First-principles data

At the r²SCAN level, Ta2Nb5 (space group I4/mmm, tetragonal) shows a unit-cell parameter a of 3.303 Å and a length of lattice vector c of 23.14 Å.